r2SCAN meta-GGA run on strontium manganese ruthenium oxide (Sr₁₀MnRu₄O₂₀) (space group No. 87), neutral vacancy on the O sublattice finished: vacancy-induced Δμ_tot = 0.02 Bohr magnetons